Simulation summary

- KInTe2 (space group I4/mcm), temperature: 300: r²SCAN+rVV10 lattice thermal conductivity along the most conductive direction at 300 K (BTE, r2SCAN) 3.06 W/mK, isotopically pure average lattice thermal conductivity at 300 K (r2SCAN, BTE) 1.77 W/mK, fractional four-phonon contribution to the inverse lifetime of heat-carrying phonons at 300 K from Boltzmann transport theory at the r2SCAN level 13.1 %, Λ_50 at 300 K (phonon BTE, r2SCAN) 22.1 nm, aa component of the lattice thermal conductivity tensor at 300 K (BTE with r2SCAN force constants) 1.10 W/mK, κ_L along b at 300 K (r2SCAN, phonon BTE) 1.10 W/mK
- YScSe3 (yttrium scandium selenide) (space group Pnma, #62), temperature: 300: DFT (r2SCAN) lattice thermal conductivity along the most conductive direction at 300 K (BTE, r2SCAN) 1.98 W/mK, isotopically pure average lattice thermal conductivity at 300 K (r2SCAN, BTE) 1.75 W/mK, proportion of the scattering of heat-conducting phonons due to four-phonon processes at 300 K with the r²SCAN meta-GGA 14.55 %, Λ_50 at 300 K (phonon BTE, r2SCAN) 9.3 nm, aa component of the lattice thermal conductivity tensor at 300 K (BTE with r2SCAN force constants) 1.98 W/mK, κ_L along b at 300 K (r2SCAN, phonon BTE) 1.57 W/mK
- CaZn2As2 (space group P-3m1): r²SCAN+rVV10 lattice thermal conductivity along the most conductive direction at 300 K (BTE, r2SCAN) 5.97 W/mK
- CdAlSbTe (space group Pca21), temperature: 300: DFT (r2SCAN) lattice thermal conductivity along the most conductive direction at 300 K (BTE, r2SCAN) 5.07 W/mK, isotopically pure average lattice thermal conductivity at 300 K (r2SCAN, BTE) 4.39 W/mK, fractional four-phonon contribution to the inverse lifetime of heat-carrying phonons at 300 K from Boltzmann transport theory at the r2SCAN level 13.0 %, Λ_50 at 300 K (phonon BTE, r2SCAN) 203.9 nm, aa component of the lattice thermal conductivity tensor at 300 K (BTE with r2SCAN force constants) 3.82 W/mK, κ_L along b at 300 K (r2SCAN, phonon BTE) 4.12 W/mK
- ZnInAsTe (space group R3m, #160): DFT (r2SCAN) lattice thermal conductivity along the most conductive direction at 300 K (BTE, r2SCAN) 12.63 W/mK
- CuCdAlTe3 (space group C2221), temperature: 300: DFT (r2SCAN) lattice thermal conductivity along the most conductive direction at 300 K (BTE, r2SCAN) 4.99 W/mK, isotopically pure average lattice thermal conductivity at 300 K (r2SCAN, BTE) 4.41 W/mK, fractional four-phonon contribution to the inverse lifetime of heat-carrying phonons at 300 K from Boltzmann transport theory at the r2SCAN level 16.8 %, Λ_50 at 300 K (phonon BTE, r2SCAN) 126.8 nm, aa component of the lattice thermal conductivity tensor at 300 K (BTE with r2SCAN force constants) 3.37 W/mK, κ_L along b at 300 K (r2SCAN, phonon BTE) 4.70 W/mK
- Bi2TeSe2 (space group R3m, #160): r²SCAN+rVV10 lattice thermal conductivity along the most conductive direction at 300 K (BTE, r2SCAN) 2.17 W/mK
- AlSiCN (space group P3m1, #156): DFT (r2SCAN) lattice thermal conductivity along the most conductive direction at 300 K (BTE, r2SCAN) 335.00 W/mK
- Ag2CdZn3Ga2S8 (space group P-4, #81), temperature: 300: r²SCAN+rVV10 lattice thermal conductivity along the most conductive direction at 300 K (BTE, r2SCAN) 3.36 W/mK, isotopically pure average lattice thermal conductivity at 300 K (r2SCAN, BTE) 3.08 W/mK, fractional four-phonon contribution to the inverse lifetime of heat-carrying phonons at 300 K from Boltzmann transport theory at the r2SCAN level 21.9 %, Λ_50 at 300 K (phonon BTE, r2SCAN) 78.4 nm, aa component of the lattice thermal conductivity tensor at 300 K (BTE with r2SCAN force constants) 3.36 W/mK, κ_L along b at 300 K (r2SCAN, phonon BTE) 3.36 W/mK
- MgZr2O5 (space group Cmcm): DFT (r2SCAN) lattice thermal conductivity along the most conductive direction at 300 K (BTE, r2SCAN) 10.25 W/mK
- RbMg4P3 (rubidium magnesium phosphide) (space group P4/mmm, #123): r²SCAN+rVV10 lattice thermal conductivity along the most conductive direction at 300 K (BTE, r2SCAN) 4.05 W/mK
- ferroelectric lithium tantalate: DFT (r2SCAN) lattice thermal conductivity along the most conductive direction at 300 K (BTE, r2SCAN) 8.28 W/mK
- Zr3WN6 (zirconium tungsten nitride) (space group Cmc21, #36): DFT (r2SCAN) lattice thermal conductivity along the most conductive direction at 300 K (BTE, r2SCAN) 7.72 W/mK
- K2PbO3 (space group Cmc21): DFT (r2SCAN) lattice thermal conductivity along the most conductive direction at 300 K (BTE, r2SCAN) 2.59 W/mK
- BaMgF4 (barium magnesium fluoride) (space group Cmc21, #36): DFT (r2SCAN) lattice thermal conductivity along the most conductive direction at 300 K (BTE, r2SCAN) 1.98 W/mK, lattice thermal conductivity enhancement on isotopic purification at 300 K (r2SCAN) 0.21 %
- CuCdGaS3 (space group Cc), temperature: 300: r²SCAN+rVV10 lattice thermal conductivity along the most conductive direction at 300 K (BTE, r2SCAN) 5.37 W/mK, isotopically pure average lattice thermal conductivity at 300 K (r2SCAN, BTE) 4.80 W/mK, fractional four-phonon contribution to the inverse lifetime of heat-carrying phonons at 300 K from Boltzmann transport theory at the r2SCAN level 16.0 %, Λ_50 at 300 K (phonon BTE, r2SCAN) 156.8 nm, aa component of the lattice thermal conductivity tensor at 300 K (BTE with r2SCAN force constants) 4.82 W/mK, κ_L along b at 300 K (r2SCAN, phonon BTE) 4.51 W/mK
- Mg3ZnO4 (magnesium zinc oxide) (space group Cm, #8): DFT (r2SCAN) lattice thermal conductivity along the most conductive direction at 300 K (BTE, r2SCAN) 41.52 W/mK
- Sr5As2P6 (space group C2/m, #12), temperature: 300: r²SCAN+rVV10 lattice thermal conductivity along the most conductive direction at 300 K (BTE, r2SCAN) 4.17 W/mK, isotopically pure average lattice thermal conductivity at 300 K (r2SCAN, BTE) 3.70 W/mK, fractional four-phonon contribution to the inverse lifetime of heat-carrying phonons at 300 K from Boltzmann transport theory at the r2SCAN level 7.2 %, Λ_50 at 300 K (phonon BTE, r2SCAN) 44.5 nm, aa component of the lattice thermal conductivity tensor at 300 K (BTE with r2SCAN force constants) 3.26 W/mK, κ_L along b at 300 K (r2SCAN, phonon BTE) 3.71 W/mK
- In4Te3 (tetraindium tritelluride) (space group Pnnm, #58): DFT (r2SCAN) lattice thermal conductivity along the most conductive direction at 300 K (BTE, r2SCAN) 0.88 W/mK, lattice thermal conductivity enhancement on isotopic purification at 300 K (r2SCAN) 0.4 %
- Cu2CdSiTeS3 (space group Cm): DFT (r2SCAN) lattice thermal conductivity along the most conductive direction at 300 K (BTE, r2SCAN) 3.83 W/mK
- BiCdO3 (bismuth cadmium oxide) (space group R3, #146): DFT (r2SCAN) lattice thermal conductivity along the most conductive direction at 300 K (BTE, r2SCAN) 3.08 W/mK
- BiSc(PO4)2 (space group I-4m2, #119): DFT (r2SCAN) lattice thermal conductivity along the most conductive direction at 300 K (BTE, r2SCAN) 4.41 W/mK
- Cs2SiSe3 (space group C2/m, #12): r²SCAN+rVV10 lattice thermal conductivity along the most conductive direction at 300 K (BTE, r2SCAN) 0.66 W/mK
- PrZnSbO (space group P4/nmm, #129): r²SCAN+rVV10 lattice thermal conductivity along the most conductive direction at 300 K (BTE, r2SCAN) 4.73 W/mK, increase in lattice thermal conductivity on isotopic purification at 300 K (dispersion-corrected r2SCAN) 0.51 %
- K2AuP (potassium gold phosphide) (space group Cmcm, #63): DFT (r2SCAN) lattice thermal conductivity along the most conductive direction at 300 K (BTE, r2SCAN) 1.32 W/mK
- CsCd4As3 (cesium cadmium arsenide) (space group P4/mmm, #123): DFT (r2SCAN) lattice thermal conductivity along the most conductive direction at 300 K (BTE, r2SCAN) 1.21 W/mK
- wurtzite lanthanum nitride: r²SCAN+rVV10 lattice thermal conductivity along the most conductive direction at 300 K (BTE, r2SCAN) 33.23 W/mK
- YAl7N8 (yttrium aluminum nitride) (space group Cm, #8): DFT (r2SCAN) lattice thermal conductivity along the most conductive direction at 300 K (BTE, r2SCAN) 42.92 W/mK
- smithsonite (ZnCO3) (space group R-3c): DFT (r2SCAN) lattice thermal conductivity along the most conductive direction at 300 K (BTE, r2SCAN) 5.47 W/mK
- B3 magnesium telluride: r²SCAN+rVV10 lattice thermal conductivity along the most conductive direction at 300 K (BTE, r2SCAN) 15.29 W/mK
- Sc2SiS (space group R-3m, #166), temperature: 300, grain: 20: DFT (r2SCAN) (remark: without scattering by electrons; metallic, and in good metals electrons carry most of the heat; the lattice part leaves out scattering by electrons, so may be too high) lattice thermal conductivity along the most conductive direction at 300 K (BTE, r2SCAN) 16.18 W/mK, isotopically pure average lattice thermal conductivity at 300 K (r2SCAN, BTE) 15.97 W/mK, aa component of the lattice thermal conductivity tensor at 300 K (BTE with r2SCAN force constants) 15.62 W/mK, κ_L along b at 300 K (r2SCAN, phonon BTE) 15.62 W/mK, lattice contribution to the c-axis thermal conductivity at 300 K from Boltzmann transport theory at the r2SCAN level 16.18 W/mK
- In4Se3S (space group P63mc, #186): r²SCAN+rVV10 lattice thermal conductivity along the most conductive direction at 300 K (BTE, r2SCAN) 11.09 W/mK